clean amorphous Al2O3 surface, etch step *OH + *OH → *O + H2O(g) (H2O forming from OH and a neighbouring OH; once the site has reacted with 2 HCl), initial bond lengths at the reacting O: O–H 0.97, O–Al 1.85, 1.88 and 2.40 Å, cleaved bond 0.97 Å, 1.11 nm² supercell
functional: r2SCAN+rVV10
remark: one patch of a glass that a learned potential made; charges from the smooth valence density
net Bader charge on the H atom involved in the reaction at the transition state: 0.70 e

β-Si3N4(0001) surface with 6.0 NH2/nm² and 6.0 NH/nm², reaction N-H* + N-B(NH2)2* → (N)2B(NH2)* + NH3 (condensation; following N-H* + BCl3 → N-BCl2* + HCl and then N-BCl2* + NH3 → N-BCl(NH2)* + HCl and then N-BCl(NH2)* + NH3 → N-B(NH2)2* + HCl; the grafted B is bonded to one NH of the surface), 1.50 nm² surface cell
functional: r2SCAN+rVV10
remark: the saddle covers only part of the step; charges from the smooth valence density
q_Bader(reacting H) at the TS: 0.53 e
q_Bader(reacting B) at the TS: 2.25 e

hydroxylated monoclinic HfO2(-111), with 2.3 terminal OH and 2.3 bridging OH per nm², reaction O-H* + NbF5 → O-NbF4* + HF (first ligand exchange), 1.31 nm² cell
functional: r2SCAN+rVV10
remark: charges from the smooth valence density
q_Bader(reacting H) at the TS: 0.72 e
q_Bader(reacting Nb) at the TS: 2.99 e
q_Bader(reacting F) at the TS: -0.74 e

hydroxyl-covered β-Ga2O3(010) surface bearing 5.8 terminal and 5.8 bridging OH groups nm⁻², reaction O-H* + Ti(OiPr)4 → O-Ti(OiPr)3* + iPrOH (first ligand exchange), surface cell area 1.37 nm²
functional: r2SCAN+rVV10
remark: crowded by its periodic images
net Bader charge of the reacting H atom at the saddle point: 0.63 e
net Bader charge of the reacting Ti atom at the saddle point: 2.33 e